Formula & Space group & Case & Method & Remark & A_iso(⁶⁹Ga) [MHz] & ⁶⁹Ga anisotropic hyperfine parameter b (A∥ = a + 2b) [MHz] \\
\hline
hexagonal gallium(III) nitride & - & Ir substitutional on Ga (IrGa), charge -1, spin 3/2, about C3v symmetry, nucleus: Ga with 4 N at 1.93 to 1.95 Å, 6.38 Å from the atom with the most spin, mean of 6 alike & HSE06 & the isotropic part lacks core polarization & 2.36 & 0.15 \\
indium gallium zinc oxide & P2/m, monoclinic & complex formed by a Mg substitutional on Zn and a Li substitutional on Zn (MgZn–LiZn), Ga and Zn ordered in rows, charge +1, spin 1, about Cs symmetry, nucleus: Ga with 4 O at 1.84 to 1.87 Å, 2.67 Å from the atom with the most spin, mean of 2 alike & HSE06 & the isotropic part lacks core polarization & -18.0 & 0.26 \\